Simulation summary

a mean-field microkinetic model on optB88-vdW//rev-vdW-DF2 (worse than guessing on published processes) run on Mo thermal ALD on Mo(110) with Mo(C6H6)(CO)3 as the precursor and H2O2 as the co-reactant, doses: 10 Pa for 2 s then 100 Pa for 10 s, with 5 s purges (remark: this model missed its lab check; the model has no sink for the precursor's carbon, so any that stays limits growth; saturation is unsure, as dense layers rebuild the surface; no growth of Mo, with solid MoO2 favoured; that may be false, as this functional puts deposition too far uphill; the precursor alone deposits more if its residues can form a compound; the lack of growth may be false, as a ligand can't leave in the model; a gap in growth may be false, as a full layer can jam in the model) finished: net Mo growth per cycle (300 °C) = 0.00 atoms/nm²
ωB97M-V//ωB97X-D3(BJ) run on gaseous AlMe2(NSi2H6), name: (disilylamido)dimethylaluminium finished: Al 3p share of the extra electron's orbital in the relaxed anion = 51 %, Al 3s share of the extra electron's orbital in the relaxed anion = 18 %, H 1s share of the extra electron's orbital in the relaxed anion = 6 %, C 2p share of the extra electron's orbital in the relaxed anion = 5 %, share of the extra electron's orbital in the relaxed anion that lies outside the free atoms' occupied shells = 10 %, root-mean-square radius of the extra electron's orbital in the relaxed anion = 2.3 Å